DFT results

ErCoAg (space group Imma), using the ErCoZn cell parameters
functional: HSE
theoretical band gap: 0.00 eV

NiSnF₆ (space group R3̄), -2% [0001] uniaxial strain
functional: HSE
net magnetization: 0.25 μB per atom

TaMo2Pt (space group Ama2)
functional: GGA-PBEsol
mean separation ⟨d⟩ between tantalum and its 14 closest neighbors: 2.921 angstrom

Mg5ZnTeS2Se3 (space group P1)
functional: HSE
remark: doubtful: it includes the strain energy of another functional's geometry
alloy formation enthalpy from the R3 parent compounds Mg₅ZnS₃Se₃ and Mg₅ZnTe₃Se₃: 2.230 meV/atom

eta-AuSn4 (space group Ccce), +1.6% uniaxial strain along [001], other dimensions held
functional: HSE12+SOC
theoretical band gap: 0.00 eV

HfZr2CN2 (space group I4mm)
functional: r²SCAN
V/N: 12.2 Å³ per atom

Mo6AlGe (space group Pm-3)
functional: PBEsol+DMFT
largest screened d-shell local moment in the paramagnetic phase: 0.084 μ_B
largest instantaneous d-electron local moment: 1.751 μ_B
mass enhancement m*/m: 1.100

infinite-layer SrCuO₂ (space group P4/mmm), +0.75% [100] uniaxial strain
functional: GGA-PBEsol
density of states N(E) averaged over approximately EF ± 0.2 eV: 0.177 states/eV per atom
average electron speed at the Fermi level: 6.785 10⁵ m/s
strain energy: 0.466 meV/atom
σ (uniaxial, tension positive): 1.523 GPa

ScCoIr₂B₂ (space group Cccm)
functional: DFT-LDA
density of states N(E) averaged over approximately EF ± 0.4 eV: 0.482 states/eV per atom

Mo₂Ni₄Al₃Ga₃ (space group I4/mmm)
functional: GGA-PBEsol
V/N: 12.8 Å³ per atom

MgGaBi (space group F4̄3m)
functional: HSE
theoretical band gap: 0.39 eV

A15 trichromium silicide, -2% isotropic strain within the (111) plane
functional: r²SCAN+rVV10
density of states N(E) averaged over approximately EF ± 0.2 eV: 0.624 states/eV per atom
strain energy: 15.73 meV/atom
half-trace of the in-plane stress tensor (compression negative): -11.65 GPa

YLu₂TaO₇ (space group Cmcm)
functional: GGA-PBEsol
bulk modulus B0: 178 GPa

Ag2SiS3 (space group Cc), -1% uniaxial strain along [010]
functional: GGA-PBEsol
remark: without LO-TO splitting
maximum zone-center phonon frequency (no LO-TO splitting): 563 cm⁻¹

In₄GaAs₃Sb₂ (space group R3m)
functional: B3LYP
theoretical minimum vertical band gap: 0.353 eV

Na₂AsPS₄ (space group P1)
functional: r²SCAN
mean separation ⟨d⟩ between phosphorus and its 3 closest neighbors: 2.145 angstrom

VPt (space group P4/mmm), -1% [001] uniaxial strain
functional: r²SCAN
mean strain normal to the load axis: 0.237 %

MgCdCu₂O₄ (space group R3m)
functional: SevenNet-l3i5 (machine-learned potential)
remark: without LO-TO splitting
maximum zone-center phonon frequency (no LO-TO splitting): 537 cm⁻¹

Ti₃Zn₂Ge (space group P4/mmm)
functional: HSE
net magnetization: 0.27 μB per atom

CdHgZn₅Te₇ (space group R3m)
functional: MACE-MPA-0+D3(BJ) (machine-learned potential)
remark: without LO-TO splitting
maximum zone-center phonon frequency (no LO-TO splitting): 186 cm⁻¹

KRbSrCd2S4 (space group Cm)
functional: HSE
theoretical band gap: 2.73 eV

HfNbSn (space group I4mm)
functional: HSE
density of states N(E) averaged over approximately EF ± 0.2 eV: 0.826 states/eV per atom
average electron speed at the Fermi level: 2.818 10⁵ m/s

Pt₈AgAu (space group P2/m)
functional: PET-OMat-S (machine-learned potential)
V/N: 15.9 Å³ per atom

CsKMgSe2 (space group I-4m2)
functional: PET-OMAD-S (machine-learned potential)
V/N: 33.8 Å³ per atom